{"formula": "CsBaAs", "sg": "P4/nmm", "xc": "PBEsol", "isotropic shear modulus μ (Hill approximation) [GPa]": 7.21, "polycrystalline Young's modulus (Hill) [GPa]": 19.10, "elastic stiffness c11 [GPa]": 28.23, "elastic stiffness c12 [GPa]": 18.03, "elastic stiffness c13 [GPa]": 10.01}
{"formula": "monoclinic Ag₂Tl₂S₃Se", "sg": "#5", "xc": "PET-MAD-S 1.6 (machine-learned potential)", "isotropic shear modulus μ (Hill approximation) [GPa]": 11.62, "polycrystalline Young's modulus (Hill) [GPa]": 32.35, "isotropic Poisson ratio (VRH)": 0.392, "polycrystalline longitudinal elastic wave velocity v_l [km/s]": 3.232, "polycrystalline transverse sound velocity [km/s]": 1.360, "elastic-constant Debye temperature T_D [K]": 153.7}